Computed values

1. OH-terminated α-cristobalite SiO2(101) with 4.9 single Si-OH groups per nm², band of the O-H stretch of hydrogen-bonded OH bonded to Si (one mode per cell) at the reacting site after the step O-Hf(C5H5)(NMe2)(OH)* + H2O → O-Hf(C5H5)(OH)2* + HNMe2 (earlier: HfCp(NMe2)3 binds at O-H and loses NMe2 as HNMe2, then H2O replaces the grafted group's NMe2 with OH, releasing HNMe2), 1.6 nm² cell: r2SCAN+rVV10 (remark: such values missed their lab check in r2SCAN+rVV10; the product may have lower forms) harmonic wavenumber 3374 1/cm, harmonic frequency of the deuterated isotopologue (D replacing H) 2463 1/cm